Computed values

| Crystal | Symmetry | Theory | Calculated minimum direct band gap [eV] |
|---|---|---|---|
| orthorhombic Ca2BiO6As | Cmc2_1 | hybrid DFT (HSE06) | 4.58 |